First-principles data

With r²SCAN+rVV10//rev-vdW-DF2, we obtain for (CH3)3CNH2 adsorbed on Rh(111) precovered with 3.0 PF3 per nm² (1.01 nm² cell) (remark: the same calculation in rev-vdW-DF2 missed its lab check on clean surfaces; the slab's lower magnetic state isn't used) an adsorption energy (negative values indicate binding) of -1.91 eV and a change in adsorption energy relative to the clean surface (positive = weaker binding) of -0.24 eV.